Computed values

compound  system  method  remark  result
aqueous cleavage of the Si-N bond of SiF3-NHSiH3 (a cluster model of silicon nitride) by acetic acid  3 further explicit waters, etchant at 1 mol/L, associative path  ωB97M-V/C-PCM//B3LYP-D4  this method missed its lab check  Gibbs energy at 25 °C of the fifth transition state, in which the silicon–nitrogen bond breaks, measured from the separate reactants 32.8 kJ mol⁻¹; ΔG of the product complex vs. separated reactants (25 °C) -16.9 kJ mol⁻¹
Si-N bond-breaking reaction in wet etching of silicon nitride by aqueous HF plus H₃O⁺ (cluster model Si(NHSiH₃)F₂-NHSiH₃)  3 further explicit waters, etchant at 1 mol/L, its parts already together, associative path  PBE0-D3(BJ)/SMD//B3LYP-D4  this method missed its lab check  Gibbs energy of the hydrogen-transfer transition state TS5 referenced to infinitely separated reactants at 25 °C -53.8 kJ mol⁻¹; relative free energy ΔG of the adduct IM5 at 25 °C (separated reactants taken as zero) -57.5 kJ mol⁻¹; Gibbs free energy of TS6 (Si-N bond cleavage) relative to the separated reactants at 25 °C -10.2 kJ mol⁻¹; ΔG of the product complex vs. separated reactants (25 °C) -69.2 kJ mol⁻¹
cleavage of the Si–O bond by aqueous H₂PO₄⁻ in the Si(OSiH₃)F₂-OSiH₃ cluster model of SiO₂  3 further explicit waters, etchant at 1 mol/L, associative path  ωB97M-V/SMD//B3LYP-D4  this method missed its lab check  Gibbs energy at 25 °C of the fifth transition state, in which the silicon–oxygen bond breaks, measured from the separate reactants 38.4 kJ mol⁻¹; ΔG of the product complex vs. separated reactants (25 °C) 16.0 kJ mol⁻¹
the aqueous cleavage of the Si-N bond of Si(NH2)F2-NHSiH3 (a cluster model of silicon nitride) by H3PO4  3 further explicit waters, etchant at 1 mol/L, associative path  LC-ωPBE-D3(BJ)/SMD//B3LYP-D4  this method missed its lab check  Gibbs energy at 25 °C of the fifth transition state, in which the silicon–nitrogen bond breaks, measured from the separate reactants -28.7 kJ mol⁻¹; ΔG of the product complex vs. separated reactants (25 °C) -67.5 kJ mol⁻¹
silicon nitride wet-etch step in which aqueous HF with acetic acid breaks the Si-N bond of the model cluster Si(NH₂)₃-NH₂  3 further explicit waters, etchant at 1 mol/L, its parts already together, associative path  PBE0-D3(BJ)/SMD//B3LYP-D4  this method missed its lab check  Gibbs energy of the hydrogen-transfer transition state TS5 referenced to infinitely separated reactants at 25 °C -53.8 kJ mol⁻¹; relative free energy ΔG of the adduct IM5 at 25 °C (separated reactants taken as zero) -109.7 kJ mol⁻¹; Gibbs free energy of TS6 (Si-N bond cleavage) relative to the separated reactants at 25 °C -70.6 kJ mol⁻¹; ΔG of the product complex vs. separated reactants (25 °C) -124.2 kJ mol⁻¹
HF-induced splitting of Si(CH₃)(NH₂)₂-NHSiH₃ (SiCN model cluster) at its Si–N bond under aqueous conditions  3 further explicit waters, etchant at 1 mol/L, associative path  ωB97M-V/C-PCM//B3LYP-D4  this method missed its lab check; in ωB97M-V/SMD it lies below a neighboring minimum, so is no barrier from that side  Gibbs energy of the hydrogen-transfer transition state TS5 referenced to infinitely separated reactants at 25 °C 4.3 kJ mol⁻¹
the aqueous cleavage of the Ge-O bond of GeF3-OSiH3 (a cluster model of SiGe's oxide) by HCl  3 further explicit waters, etchant at 1 mol/L, its parts already together, associative path  LC-ωPBE-D3(BJ)/SMD//B3LYP-D4  this method missed its lab check  Gibbs energy at 25 °C of the fifth transition state, in which the germanium–oxygen bond breaks, measured from the separate reactants -2.1 kJ mol⁻¹; ΔG of the product complex vs. separated reactants (25 °C) -29.6 kJ mol⁻¹
oxidation of the Ge–H bond in GeF₃-H by HO₂⁻ in water  3 further explicit waters, etchant at 1 mol/L, multistep oxidation  ωB97M-V/C-PCM//B3LYP-D4  this method missed its lab check; probably too high, as this functional overestimates saddles with a long O-O bond  Gibbs energy of the fifth transition state relative to the separated reactants (H-O forms, Ge-H breaks and O-O breaks, 25 °C) 16.2 kJ/mol
cleavage of the Si–N bond of the silicon nitride cluster model Si(NH₂)₃-N(SiH₃)₂ by HF in aqueous solution  3 further explicit waters, etchant at 1 mol/L, associative path  PBE0-D3(BJ)/SMD//B3LYP-D4  this method missed its lab check; in ωB97M-V/SMD it lies below a neighboring minimum, so is no barrier from that side  Gibbs energy at 25 °C of the fifth transition state, in which the silicon–nitrogen bond breaks, measured from the separate reactants 13.8 kJ mol⁻¹
reaction SiF₃-OSiH₃ + HO₂⁻ (aq, Si-O cleavage, anion O-O bond kept, SiO₂ cluster model)  3 further explicit waters, etchant at 1 mol/L, associative path  DLPNO-CCSD(T)/CBS//B3LYP-D4 plus ωB97M-V/SMD solvation  this method missed its lab check; in ωB97M-V/SMD it lies below a neighboring minimum, so is no barrier from that side  Gibbs energy at 25 °C of the fifth transition state, in which the silicon–oxygen bond breaks, measured from the separate reactants -17.3 kJ mol⁻¹